Computed values

1. F2 adsorbed on fluorinated bixbyite In2O3(111), with 3.4 bridging F per nm², coverage 0.56 per nm², intact: rev-vdW-DF2//r2SCAN+rVV10 (remark: not checked against measurements; at best metastable, as a reacted form is lower in r2SCAN+rVV10) E_ads (negative for stable adsorption) -0.48 eV
2. EtOH adsorbed on amorphous Si3N4 with 4.3 F and 4.3 NH per nm², non-dissociative adsorption, θ = 0.86 nm⁻²: rev-vdW-DF2//r2SCAN+rVV10 (remark: not checked against measurements; one small patch, and a learned potential made the glass; the surface is metastable, as it has a lower form) E_ads (negative for stable adsorption) -0.67 eV